- Ag2Pd5 in C2/c: r2SCAN shortest distance between two atoms 2.754 Å
- Al2Sc3Zn4 in C2/m, (010)-oriented surface, film thickness 4.3 Å: r2SCAN (remark: doubtful: the cells may differ in a second way, such as a distortion that only some of them made, so their differences needn't come from the stated change) shortest distance between two atoms 2.562 Å